DFT results

With TASK, we obtain for interstitial H near the interface of amorphous Al2O3 on ZnO(11-20) (5.5 Å into ZnO from interface 1, bonded to 1 O in charge state +1 and to 3 Zn in charge state -1) (remark: one site in one model; one charge is only metastable; the same calculation in HSE06 missed its lab check) an ε(+1/0) − E_VBM, ZnO of 3.23 eV.